Simulation summary

B2GP-PLYP-D3(BJ)//ωB97X-D3(BJ) gives the reaction WF(OH)(g) → W(OH)(g) + F(g) (remark: not checked against measurements; a ground state's spin is unsure) a bond dissociation energy at 0 K of 6.42 eV.
HSE06-D3(BJ)//r²SCAN+rVV10 predicts that an inhibitor layer of butanethiol (bound by BuSH → C4H9S* + H*, opening a bond of the surface) on Si3N4 (amorphous, 4.3 F and 4.3 NH per nm² of surface) (1.16 nm² cell) (remark: r2SCAN+rVV10 missed its lab check on layers' densities and losses; one patch of a glass that a learned potential made; sensitive to the site; the slab has a lower form; this layer may not form) has a reaction energy per added molecule (from 0 to 0.9 per nm²) of -1.76 eV, a reaction energy per added molecule (from 0.9 to 1.7 per nm²) of -1.19 eV and a reaction energy per added molecule (from 1.7 to 2.6 per nm²) of -0.34 eV.
PBEsol + Boltzmann transport with a constant mean free path gives B2 NiAl [Pm-3m] (r2SCAN structure) (remark: the same calculation in r2SCAN missed its lab check) an apparent carrier density from the size of the mean Hall coefficient at 295 K of 10.8 ×10²² cm⁻³ and a Hall mobility at 295 K per nm of mean free path of 0.800 cm²/(V s).
PBEsol gives pseudomorphic Re on bare WC(0001), ending in W (remark: the same calculation in r2SCAN+rVV10 missed its lab check on wetting) an energy per atom to add monolayer 3 from the unstrained bulk metal of 0.31 eV.
HSE06 predicts that Pb-doped tetragonal (P42/nmc) Hf0.5Zr0.5O2 with Pb on 9.38% of cation sites and compensating vacancies on 4.69% of O sites (stress-free, one quasi-random Zr15Hf14Pb3O61 cell) (remark: not checked against measurements; the tetragonal cell is distorted, and is tetragonal only on average) has a shortest edge of the pseudocubic cell of 5.110 Å, a middle edge of the pseudocubic cell of 5.153 Å and a longest edge of the pseudocubic cell of 5.218 Å.
a collision-limit estimate on CCSD(T)//PBE0-D3(BJ) with Lindemann falloff gives the gas-phase reaction CH2CCO → CH2C + CO (remark: not checked against measurements) a log10 of an upper bound on the rate constant in s⁻¹ (300 °C, in 100 Pa of N2) of -1.9.
optB88-vdW//rev-vdW-DF2 predicts that the loss of one H atom from adsorbed CH2CNHC to the Ni(111) surface, leaving CH2CNC* and H* (remark: the same calculation in rev-vdW-DF2 missed its lab check) has an activation barrier from the adsorbed reactant of 1.21 eV.
r2SCAN gives an O atom (bonded to 2 In, 1 Ga and 1 Zn at 1.87 to 2.35 Å) in amorphous phase of In-Ga-Zn-O with 2:1:2 cation stoichiometry (defect-free, quenched sample 4) (remark: such values missed their lab check; a learned potential made the glass) a quadrupole coupling C_Q of ¹⁷O of -3.41 MHz and a field-gradient asymmetry η of 0.78.
rev-vdW-DF2//r²SCAN+rVV10 gives the reaction C (second layer) + Si (top layer) → C (top layer) + Si (second layer) (direct exchange between the top two layers; the two bonded atoms swap places directly, with no adatom or vacancy to help) on clean Si(001)-2×1 at an in-plane strain of −3.0% (2.22 nm² cell) (remark: not checked against measurements; a bare dimer is flat rather than buckled in some state; its electronic state is in doubt) an activation barrier of 2.64 eV and a reverse barrier of 2.65 eV.
r2SCAN predicts that an O atom (bonded to 1 Ga and 2 Zn; 3.66 Å from the defect) at an O vacancy (charge +2; the missing O was bonded to 1 In and 3 Zn; nearest metals Zn at 1.9 Å, Zn at 2.1 Å, In at 2.2 Å, Zn at 2.5 Å and Zn at 3.6 Å) in amorphous phase of In-Ga-Zn-O with 1:1:4 cation stoichiometry (remark: not checked against measurements; a learned potential made the glass; without the cell's charged background, about 0.2 eV higher per unit of positive charge; with the core hole its sign may differ) has an initial-state O 1s binding-energy shift (relative to its element's mean in the defect-free film) of -0.22 eV and an initial-state O 1s binding-energy shift (relative to the same atom without the defect) of -0.02 eV.
transition-state theory on r²SCAN+rVV10 predicts that HfCl4 adsorbed on a full inhibitor layer of 3-hexyne (bound by hexyne + H* → C6H11*; 2.5 per nm²) on amorphous HfO2 with 6.7 OH per 100 Å² of surface (1.19 nm² cell, gas at 10 Pa) (remark: not checked against measurements; one patch of a glass that a learned potential made; with estimated vibrations) has a log10 of the equilibrium fractional coverage by the intact molecule, ignoring reactions (250 °C) of 0.0.
ωB97X-D3(BJ) predicts that gaseous Rh(CNMe) (name: (methyl isocyanide)rhodium) has a Hirshfeld charge on the Rh atom of 0.01 e, a Hirshfeld charge on the methyl isocyanide ligand of -0.01 e, a Hirshfeld spin population on the Rh atom of 1.02 and a Hirshfeld spin population on the methyl isocyanide ligand of -0.02.
r²SCAN+rVV10//rev-vdW-DF2 predicts that SiCl2CH3* on Si-terminated IrSi(011) (setting with b < a < c) (remark: the same calculation in rev-vdW-DF2 missed its lab check) has a formation energy (against CH4(g), SiH4(g), HCl(g) and H2(g)) of -3.36 eV.
rev-vdW-DF2//r²SCAN+rVV10 gives O2 adsorbate on an unpassivated Si0.5Ge0.5(100) substrate, p(2×2) buckled-dimer reconstruction (coverage 0.82 per nm², intact) (remark: the same calculation in r2SCAN+rVV10 missed its lab check; one random arrangement of the alloy; at best metastable, as a reacted form is lower in r2SCAN+rVV10) an adsorption energy (negative if bound) of -2.28 eV.
r²SCAN on PBEsol geometries gives randomly placed Sc vacancies in Al3Sc [Pm-3m] (2.9 per 100 lattice sites, or 12% of the Sc sites) a density of states at the Fermi level of 0.31 states/(eV atom).
r²SCAN+rVV10 gives the reaction GaMe3 → GaMe2* + Me* (dissociative adsorption) on pristine amorphous InGaZnO4 (1.16 nm² cell) (remark: one patch of a glass that a learned potential made) a length of the new Ga-O bond in the product of 2.06 Å and a length of the new C-Zn bond in the product of 1.98 Å.
harmonic transition-state theory on r²SCAN+rVV10//rev-vdW-DF2 gives CH3CH* → CH2CH* + H* on Si-terminated TiSi(210) (b < c < a) (remark: the same calculation in rev-vdW-DF2 missed its lab check on barriers) a log10 of the forward rate constant in s⁻¹ (200 °C) of 7.0, a log10 of the forward rate constant in s⁻¹ (300 °C) of 8.1, a log10 of the forward rate constant in s⁻¹ (400 °C) of 8.8 and a log10 of the backward rate constant in s⁻¹ (300 °C, per site at unit coverages) of 10.8.
rev-vdW-DF2//r²SCAN+rVV10 predicts that the reaction La(HCOO)* + F* + HCOOH(g) → La(HCOO)2* + HF(g) at a top La atom (originally bonded to 9 F) on LaF3(0001) (1.33 nm² cell) (remark: not checked against measurements) has a reaction energy of the ligand's uptake of -0.14 eV.
ωB97X-D3(BJ) predicts that gaseous YCl2I⁻ (doublet, anion of: dichloroiodoyttrium) has a Hirshfeld charge on the Y atom of 0.17 e, a Hirshfeld charge on each Cl atom of -0.39 e, a Hirshfeld charge on the I atom of -0.39 e, a Hirshfeld spin population on the Y atom of 0.93, a Hirshfeld spin population on each Cl atom of 0.02 and a Hirshfeld spin population on the I atom of 0.03.
r2SCAN predicts that Ni2P [P-62m] has a lattice constant a of 5.811 Å and a lattice constant c of 3.351 Å. In the lab, Ni2P (P-62m) shows a = 5.869 Å (Fe2P type, annealed at 850 C, XRD).
harmonic transition-state theory on rev-vdW-DF2 gives decomposition of adsorbed SiHOH to adsorbed OH and adsorbed SiH on the Ru(0001) surface (remark: this method missed its lab check on barriers; a bond is so stretched that an adsorbate may be little more than its pieces; the barrier may be far too high, as the path may not begin at the reactant's lowest pose) a log10 of the forward rate constant in s⁻¹ (200 °C) of -2.4, a log10 of the forward rate constant in s⁻¹ (300 °C) of 0.1 and a log10 of the forward rate constant in s⁻¹ (400 °C) of 1.8.
ωB97M-V//ωB97X-D3(BJ) predicts that the gas-phase dissociative ionization e⁻ + SiCl(NMe2)3 → SiCl(NMe2)2 + NMe2⁺ + 2 e⁻ (remark: not checked against measurements; a ground state's spin is unsure; the ion is taken intact, though it has a lower isomer) has a thermochemical threshold energy at 0 K of 13.11 eV.
LDA on r²SCAN+rVV10 geometries gives the 180° domain wall on the (110) plane in tetragonal PbTiO3 (with a and b clamped to SrTiO3) (remark: not checked against measurements; may not be converged with the cell's length) a barrier for the whole wall to move one step of 68.5 mJ/m².
optB86b-vdW on r²SCAN geometries gives a Ni-on-Ti substitution (Ni_Ti) in TiSi2 [Fddd] (remark: not checked against measurements) a solution energy (against bulk Ni and bulk Ti) of 2.08 eV.